First-principles data

At the r2SCAN level, an O atom (bonded to 3 Ga; 3.65 Å from the defect) at interstitial H (charge +1; as a hydroxyl; nearest metals Ga at 2.4 Å, Ga at 2.6 Å, In at 2.7 Å, In at 2.8 Å and In at 2.8 Å) in InGaZnO4 in the amorphous phase (remark: not checked against measurements; a learned potential made the glass; without the cell's charged background, about 0.2 eV higher per unit of positive charge; with the core hole its sign may differ) shows an initial-state O 1s core-level binding energy shift relative to the O average in the defect-free film of 0.32 eV and an initial-state ΔBE(O 1s) vs. the same atom without the defect of 0.28 eV.

At the r2SCAN level, an O atom (bonded to 3 In; 3.14 Å from the defect) at an O vacancy (charge 0; the missing O was bonded to 2 In and 1 Ga; nearest metals In at 1.7 Å, In at 1.8 Å, Ga at 2.4 Å, In at 3.0 Å and Ga at 3.4 Å) in amorphous 3:2:1 indium-gallium-zinc oxide (remark: not checked against measurements; a learned potential made the glass; with the core hole its sign may differ) shows an initial-state O 1s core-level binding energy shift relative to the O average in the defect-free film of -0.06 eV and an initial-state ΔBE(O 1s) vs. the same atom without the defect of 0.10 eV.

According to r2SCAN, an O atom (bonded to 1 In, 1 Ga and 1 Zn; 2.75 Å from the defect) at interstitial H (charge -1; as a hydroxyl; nearest metals Zn at 2.4 Å, Zn at 2.5 Å, Ga at 2.5 Å, Zn at 2.8 Å and In at 3.1 Å) in amorphous 1:3:2 indium-gallium-zinc oxide (remark: not checked against measurements; a learned potential made the glass; metals trap two of the electrons, and in HSE06 such forms are almost never as stable as charge +1; includes a lasting rearrangement of the glass; without the cell's charged background, about 0.2 eV higher per unit of positive charge; with the core hole its sign may differ) has an initial-state O 1s core-level binding energy shift relative to the O average in the defect-free film of -0.42 eV and an initial-state ΔBE(O 1s) vs. the same atom without the defect of -0.16 eV.

According to r2SCAN, an O atom (bonded to 3 Ga; 3.14 Å from the defect) at interstitial H (charge +1; as a hydroxyl; nearest metals Ga at 2.5 Å, Ga at 2.5 Å, Ga at 2.7 Å, Ga at 2.8 Å and Ga at 3.1 Å) in amorphous In-Ga-O with In:Ga = 1:5 (remark: not checked against measurements; a learned potential made the glass; without the cell's charged background, about 0.2 eV higher per unit of positive charge; with the core hole its sign may differ) has an initial-state O 1s core-level binding energy shift relative to the O average in the defect-free film of 0.41 eV and an initial-state ΔBE(O 1s) vs. the same atom without the defect of 0.01 eV.